Simulation summary

PBEsol with ACBN0's U's predicts that Cr2O6U [P-31m, no. 162] has a mean Hubbard parameter U for the p states of the most electronegative anion (ACBN0) of 7.0 eV.
PBEsol with ACBN0's U's gives CuTe2Y [P2/m, no. 10] a mean Hubbard parameter U for the p states of the most electronegative anion (ACBN0) of 2.5 eV.